1. Si dangling bond (backed by one Ge, one O and one Si) with P in place of the Si near the interface of HfO2/SiO2 on Si0.5Ge0.5(001) strained to Si, d = 0.6 Å into Si0.5Ge0.5, measured from interface 1 (SiO2 on the upper (001) face of Si0.5Ge0.5): r2SCAN (remark: one site in one model; not checked against measurements) passivation reaction energy (negative if exothermic) exchanging atoms with black P and Si (Fermi level at mid-gap of Si0.5Ge0.5) -0.20 eV
2. Si dangling bond (backed by two Si and one O) with P in place of the Si near the interface of Al2O3 on Si(001), 0.6 Å beneath the top (001) surface of Si in contact with Al2O3, interface 1: r2SCAN (remark: one site in one model; not checked against measurements) passivation reaction energy (negative if exothermic) exchanging atoms with black P and Si (Fermi level at mid-gap of Si) -0.38 eV